Computed values

The (105) surface of GdAlSi [I41md] was studied in r2SCAN meta-GGA, where its surface formation energy equals 1.2 J m⁻².

W2O4(PO4) [P212121] was studied in r2SCAN meta-GGA, where its D_calc equals 5.71 g cm⁻³, its decomposition energy (negative if stable) equals -3 meV atom⁻¹, its energy of cohesion equals 6.17 eV atom⁻¹ and its D(EF) equals 0.22 per eV per atom.